First-principles data

Calculations on Zr3GeO8 (space group P2/m) with WC (remark: doubtful: it includes the strain energy of another functional's geometry) yield an E_f of -3.00 eV/atom. Calculations on lead tin selenide (Pb4SnSe5) (space group I4/mmm) with r2SCAN (remark: doubtful: it includes the strain energy of another functional's geometry) yield an E_f of -0.64 eV/atom. With r2SCAN, we obtain for wurtzite aluminium phosphide (remark: doubtful: it includes the strain energy of another functional's geometry) an E_f of -0.75 eV/atom. When AlP (F-43m) is measured, the formation enthalpy is -39.8 kcal/mol (298 K). Calculations on AlRe3 intermetallic (space group Fm-3m) with PBEsol yield an E_f of 0.02 eV/atom.